First-principles data

Compound	Case	Theory	Remark	Result
isolated system of one neutral zirconium atom and one neutral iodine atom	lowest state found, E(AB) − E(A) − E(B)	scalar-relativistic LDA	not checked against measurements	potential energy of interaction with the atoms 0.8 Å apart 613.5 eV; potential energy of interaction with the atoms 0.9 Å apart 388.7 eV; potential energy of interaction with the atoms 1 Å apart 257.1 eV; potential energy of interaction with the atoms 1.1 Å apart 173.9 eV; potential energy of interaction with the atoms 1.2 Å apart 118.6 eV; potential energy of interaction with the atoms 1.3 Å apart 81.19 eV
isolated system of one neutral helium atom and one neutral molybdenum atom	lowest state found, E(AB) − E(A) − E(B)	scalar-relativistic ωB97M-V	not checked against measurements	potential energy of interaction with the atoms 2.2 Å apart 0.403 eV; potential energy of interaction with the atoms 2.4 Å apart 0.272 eV; potential energy of interaction with the atoms 2.6 Å apart 0.188 eV; potential energy of interaction with the atoms 2.8 Å apart 0.130 eV; potential energy of interaction with the atoms 3 Å apart 0.089 eV
isolated system of one neutral argon atom and one neutral zirconium atom	lowest state found, E(AB) − E(A) − E(B)	scalar-relativistic ωB97M-V	not checked against measurements	potential energy of interaction with the atoms 0.25 Å apart 7845.3 eV; potential energy of interaction with the atoms 0.3 Å apart 5155.4 eV; potential energy of interaction with the atoms 0.35 Å apart 3596.4 eV; potential energy of interaction with the atoms 0.4 Å apart 2546.7 eV; potential energy of interaction with the atoms 0.45 Å apart 1809.6 eV; potential energy of interaction with the atoms 0.5 Å apart 1324.2 eV
isolated system of one neutral scandium atom and one neutral ruthenium atom	lowest state found, E(AB) − E(A) − E(B)	scalar-relativistic MP2	not checked against measurements; less sure, as one determinant describes the pair poorly; far from CCSD(T), as second order isn't enough	potential energy of interaction with the atoms 1.5 Å apart -0.179 eV; potential energy of interaction with the atoms 1.6 Å apart -3.429 eV; potential energy of interaction with the atoms 1.8 Å apart -4.908 eV
isolated system of one neutral phosphorus atom and one neutral platinum atom	lowest state found, E(AB) − E(A) − E(B)	scalar-relativistic Hartree-Fock	not checked against measurements	potential energy of interaction with the atoms 0.6 Å apart 917.9 eV; potential energy of interaction with the atoms 0.7 Å apart 544.9 eV; potential energy of interaction with the atoms 0.8 Å apart 335.1 eV; potential energy of interaction with the atoms 0.9 Å apart 206.7 eV
isolated system of one neutral sodium atom and one neutral zirconium atom	lowest state found, E(AB) − E(A) − E(B)	scalar-relativistic r²SCAN	not checked against measurements; r2SCAN's free Zr atom has a configuration that isn't the lowest in CCSD(T)	potential energy of interaction with the atoms 2.4 Å apart 0.163 eV; potential energy of interaction with the atoms 2.6 Å apart -0.244 eV; potential energy of interaction with the atoms 2.8 Å apart -0.480 eV
isolated system of one neutral titanium atom and one neutral copper atom	lowest state found, E(AB) − E(A) − E(B)	scalar-relativistic r²SCAN	not checked against measurements; r2SCAN's free Ti atom has a configuration that isn't the lowest in CCSD(T)	potential energy of interaction with the atoms 0.8 Å apart 189.2 eV; potential energy of interaction with the atoms 0.9 Å apart 116.0 eV; potential energy of interaction with the atoms 1 Å apart 71.57 eV; potential energy of interaction with the atoms 1.1 Å apart 43.80 eV; potential energy of interaction with the atoms 1.2 Å apart 26.59 eV; potential energy of interaction with the atoms 1.3 Å apart 16.02 eV
an isolated pair of neutral V and Br atoms	lowest electronic state found, relative to the separate atoms	scalar-relativistic PBE0	not checked against measurements	potential energy of interaction with the atoms 2 Å apart -2.670 eV